* Sc$_3$VO$_6$ (No. 206), ion: H, by: interstitial, directions: 3: a learned potential (on structures that it relaxed and DFT didn't) 3D migration barrier of interstitial H (machine-learning potential) 0.932 eV
* scheelite-type yttrium orthovanadate, ion: H, by: interstitial, directions: 3: a learned potential (on structures that it relaxed and DFT didn't) 3D migration barrier of interstitial H (machine-learning potential) 0.683 eV
* M'-gadolinium tantalate, ion: H, by: interstitial, directions: 3: a learned potential (on structures that it relaxed and DFT didn't) 3D migration barrier of interstitial H (machine-learning potential) 1.059 eV
* SrGa2B2O7 (Cmcm), ion: H, by: interstitial, directions: 3: a learned potential (on structures that it relaxed and DFT didn't) 3D migration barrier of interstitial H (machine-learning potential) 0.53 eV
* γ-magnesium orthogermanate, ion: H, by: interstitial, directions: 3: a learned potential (on structures that it relaxed and DFT didn't) 3D migration barrier of interstitial H (machine-learning potential) 0.208 eV
* LuScTa$_2$O$_8$ (No. 3), ion: H, by: interstitial, directions: 3: a learned potential (on structures that it relaxed and DFT didn't) 3D migration barrier of interstitial H (machine-learning potential) 1.046 eV